Calculated properties

With r2SCAN, we obtain for a (112̄0) slab of Ni₂VGe (P6₃/mmc, No. 194) a work function φ of 4.90 eV.